Simulation summary

Compound  Space group  Method  Result
Ni12Y2As7  #174  r2SCAN  volume 13.6 Å³/atom
Pd5Te2  #12  r2SCAN  ΔEf -0.27 eV/atom